{"compound": "strontium technetium oxide Sr2TcO4", "space_group": "No. 139", "system": "(001) slab, thickness t = 6.4 Å", "method": "PBEsol", "mean density of states in a window of roughly ±0.2 eV centred on EF [states/eV per atom]": 0.362}
{"compound": "Nb-V-Mo compound Nb2VMo", "space_group": "No. 216", "method": "PBEsol", "mean density of states in a window of roughly ±0.2 eV centred on EF [states/eV per atom]": 1.166, "average band velocity magnitude at EF [10⁵ m/s]": 5.018}
{"compound": "aluminum carbide Al2C", "space_group": "No. 194", "method": "rVV10", "mean density of states in a window of roughly ±0.2 eV centred on EF [states/eV per atom]": 0.045}
{"compound": "Ta-W compound Ta3W4", "space_group": "No. 139", "system": "(101) slab, thickness t = 9.5 Å", "method": "HSE12", "mean density of states in a window of roughly ±0.2 eV centred on EF [states/eV per atom]": 0.594}